Simulation summary

r2SCAN+U run on BaGaUO5 (C2/c) finished: Vzz at the Ba nucleus = 19.6 ×10²¹ V/m², ηQ(Ba) = 0.40, absolute value of eQV_zz/h at the barium nucleus = 112 MHz, highest-frequency Ba NQR line = 57.5 MHz, Vzz at the Ga nucleus = 1.99 ×10²¹ V/m², ηQ(Ga) = 0.64
r2SCAN run on Eu2SF2 (P-3m1) finished: formation energy per atom = -3.42 eV per atom
r2SCAN run on CuAu4Al2 (R-3m) finished: product of resistivity and electron mean free path along the least favourable axis = 20.4 ×10⁻¹⁶ Ω m²
r2SCAN+U run on BaV(AsO4)2 (C2/m) finished: band gap pressure coefficient = -9.9 meV/GPa, calculated derivative of the band gap with respect to ln V = 0.51 eV, calculated direct-gap volume deformation potential aV = 0.30 eV, d ln μ/d ln V of the magnetic moment μ = 0.14, modulus of hydrostatic compression = 51.5 GPa
r2SCAN run on SrRhGa6 (P4/mmm) finished: ε2^inter(0.5 eV) = 72, ε2^inter(0.75 eV) = 56, ε2^inter(1 eV) = 40, ε2^inter(1.25 eV) = 26, ε2^inter(1.5 eV) = 20, ε2^inter(2 eV) = 19
HSE06 run on Ca7Mg2N6 (C2/m) finished: calculated Eg (direct) = 2.18 eV, calculated band-gap energy (incl. SOC) = 2.12 eV
r2SCAN+rVV10 run on C8H20Cl3NPd (C2/m) finished: average volume per atom = 10.0 Å³ per atom
r2SCAN run on ErHg3 (P63/mmc) finished: ε2^inter(0.5 eV) = 107, ε2^inter(0.75 eV) = 62, ε2^inter(1 eV) = 48, ε2^inter(1.25 eV) = 35, ε2^inter(1.5 eV) = 27, ε2^inter(2 eV) = 13
r2SCAN run on double perovskite LiNd2OsO6 finished: largest sphere-integrated spin magnetic moment (4f moments omitted) = 1.34 μB, energy change from the most favourable altermagnetic order to the most favourable competing order = -1.6 meV per magnetic atom
r2SCAN run on LaGaF6 (Fm-3m) finished: K/μ = 2.78, speed of longitudinal sound waves = 5.93 km/s, vt = 2.93 km/s, mean sound velocity vm = 3.28 km/s, ΘD = 368 K, theoretical minimum κL = 0.93 W/m·K
r2SCAN+rVV10 run on Y3As2Te (P-3m1) finished: average volume per atom = 25.9 Å³ per atom
r2SCAN+rVV10 shifted to the HSE06 gap run on CrC3N3H6S6 (R-3) finished: refractive index for 589 nm light polarised normal to the c axis = 2.11, index of refraction for c-polarized light (589 nm) = 2.13
HSE06 run on Rb2Sb4O11 (C2/m) finished: calculated Eg (direct) = 3.91 eV, calculated band-gap energy (incl. SOC) = 3.87 eV, calculated min. direct gap (incl. SOC) = 3.91 eV
r2SCAN+rVV10 run on Rb2Mn2US6 (C2/m) finished: average Rb Bader charge = 0.82 e, average Mn Bader charge = 1.33 e, average U Bader charge = 2.17 e, average S Bader charge = -1.08 e
r2SCAN run on LaNi3ZnAl (P2/m) finished: ε2^inter(0.5 eV) = 89, ε2^inter(0.75 eV) = 42, ε2^inter(1 eV) = 35, ε2^inter(1.25 eV) = 28, ε2^inter(1.5 eV) = 20, ε2^inter(2 eV) = 17
r2SCAN run on MgCo8 (I4/mmm) (remark: metallic, and in good metals electrons carry most of the heat) finished: K/μ = 2.14, speed of longitudinal sound waves = 5.94 km/s, vt = 3.18 km/s, mean sound velocity vm = 3.56 km/s, ΘD = 470 K, theoretical minimum κL = 1.4 W/m·K